Calculated properties

Crystal  Space group  Case  Method  Remark  Formation energy [eV/atom]
Ba2AlSiP  P21/m, no. 11  -  MACE-MPA-0 (machine-learned potential)  -  -0.62
RuRh2Pt  I-4m2, no. 119  -  DFT-r2SCAN  -  0.01
Nb5Ir4Pd  P4/mmm, no. 123  -  DFT-HSE06  doubtful: it includes the strain energy of another functional's geometry  -0.61
MgBiS2Br  C2/m, no. 12  -  DFT-r2SCAN  -  -1.14
CrPd2Au6  C2/m  -  DFT-PBEsol  not the ground state  -0.04
Mo3Sb  Pm-3n, no. 223  -  SevenNet-0 (machine-learned potential)  -  -0.02
SrCa3Cu2Sb2  P-4m2  -  DFT-r2SCAN  -  -0.61
Li3SbS4  Pmn21  -  DFT-PBEsol  -  -0.85
Ta2Ni3PdAu2  C222, no. 21  -  BEEF-vdW  -  -0.13
LaYO4  Cm, no. 8  -  DFT-r2SCAN  -  -3.17
PbFAt  P4/nmm, no. 129  two-dimensional (2D) nanosheet, 1L  DFT-HSE06  doubtful: it includes the strain energy of another functional's geometry  -1.66
MoSi3C4  Cm, no. 8  -  PET-OMat-S (machine-learned potential)  -  0.12